monoclinic SnSi₃C (C2/m, No. 12), neutral Si vacancy (V(Si)) (next to 1 C), 30-atom cell, from the pure elements
functional: PBEsol
E_form: -1.25 eV

tetragonal NbGa (I4₁/amd, No. 141)
functional: PET-OMAD-S (machine-learned potential)
remark: without LO-TO splitting
highest phonon wavenumber at q = 0 (without LO–TO splitting): 299 cm-1

rhombohedral InSb₃SeTe₅ (R3m, No. 160), neutral Se antisite on the Te site (Se(Te)) (site 4 of 5), 40-atom cell
functional: mBEEF
D(E) averaged from about 0.4 eV below to about 0.4 eV above E_F: 0.128 states/eV per atom

trigonal barium disilicide, neutral interstitial K atom (Kᵢ), 54-atom cell
functional: r2SCAN-L
remark: doubtful: the cells may differ in a second way, such as a distortion that only some of them made, so their differences needn't come from the stated change
D(E) averaged from about 0.4 eV below to about 0.4 eV above E_F: 0.322 states/eV per atom

monoclinic Ca₅Au₂(001) slab (C2/c, No. 15), 11.4 Å film
functional: HSE12s
D(E) averaged from about 0.2 eV below to about 0.2 eV above E_F: 0.656 states/eV per atom

orthorhombic MnAl₂ (Cmcm, No. 63), Pb atom occupying an Al lattice site (Pb(Al)) (next to 6 Al and 6 Mn), 1 in 24
functional: r2SCAN+rVV10
remark: not the ground state
D(E) averaged from about 0.4 eV below to about 0.4 eV above E_F: 0.453 states/eV per atom
spin polarization ratio near the Fermi energy: -24.79 %
net spin magnetization integrated over the cell: 29.33 μ_B
maximum atom-resolved spin moment: 2.921 μ_B

tetragonal TaCu₅ (P4/mmm, No. 123)
functional: HSE06
D(E) averaged from about 0.2 eV below to about 0.2 eV above E_F: 0.403 states/eV per atom

tetragonal Fr₄TlBr₅(110) slab (I4, No. 79), 16.0 Å film
functional: PBEsol
conduction band minimum below the vacuum level: 1.21 eV

Bi2O2ClBr, sheet, under -2% of biaxial strain in its plane
functional: HSE06
conduction band minimum below the vacuum level: 4.13 eV

L12 PtCu₃, Be atom occupying a Cu lattice site (Be(Cu)), 1 in 24
functional: r2SCAN+SOC
D(E) averaged from about 0.4 eV below to about 0.4 eV above E_F: 0.386 states/eV per atom

Pb2Sn2SeTe3 (C2/m), (100) surface, 21.8 Å film
functional: r2SCAN+rVV10+SOC
IP: 4.70 eV

monoclinic In₈As₅Sb₃ (Pm, No. 6), Ti atom occupying an In lattice site (Ti(In)) (site 8 of 8), 1 in 16
functional: LDA
remark: doubtful: it includes the strain energy of another functional's geometry
ΔE_sub: 0.50 eV

tetragonal Ta₅W₄Pt (P4/mmm, No. 123)
functional: EAM (force field)
average volume per atom: 16.9 Å3/atom

tetragonal SrGaN(110) slab (P4/nmm, No. 129), 10.7 Å film
functional: PBEsol
electron work function: 2.99 eV

monoclinic Cd₇HgS₇Se (Cm, No. 8), Al atom occupying a Cd lattice site (Al(Cd)) (site 4 of 5), 1 in 14
functional: r2SCAN-L
remark: doubtful: it includes the strain energy of another functional's geometry
ΔE_sub: -0.20 eV

La3Pd (Pnma), (100) surface, 7.2 Å film
functional: PBEsol
surface formation energy: 0.96 J/m2

cubic ZrPtNi₄ (F4̄3m, No. 216)
functional: HSE06
D(E) averaged from about 0.4 eV below to about 0.4 eV above E_F: 0.548 states/eV per atom

Ti2MnFe (P4/mmm), (110) surface, 6.2 Å film
functional: SevenNet-0 (machine-learned potential)
surface formation energy: 2.23 J/m2

orthorhombic Ba₂CaPd₃O₆ (Fmmm, No. 69)
functional: PBEsol+DMFT
maximum dynamically screened moment of a d shell in the paramagnetic state: 0.020 μ_B
highest instantaneous on-site magnetic moment of the d electrons: 0.832 μ_B

monoclinic In₂Ga₄Te₃SSe₂ (Cm, No. 8)
functional: rev-vdW-DF2
m_e*: 0.21 m_e

hexagonal Ag₃Zn₃In (P6₃/m, No. 176), neutral Zn antisite on the Ag site (Zn(Ag)), 28-atom cell
functional: r2SCAN+D3(BJ)+SOC
remark: doubtful
D(E) averaged from about 0.4 eV below to about 0.4 eV above E_F: 0.225 states/eV per atom

TiTaO4 (P2/c), (010) surface, 16.9 Å film
functional: r2SCAN+D3(BJ)-ATM
remark: doubtful: it includes the strain energy of another functional's geometry
surface formation energy: 1.64 J/m2

tetragonal CdSnSb₂(110) slab (I4̄2d, No. 122), 13.8 Å film
functional: HISS+SOC
theoretical band gap: 0.66 eV

orthorhombic BaSi₆ (Cmcm, No. 63), neutral interstitial B atom (Bᵢ), 28-atom cell
functional: HSE06
D(E) averaged from about 0.4 eV below to about 0.4 eV above E_F: 0.260 states/eV per atom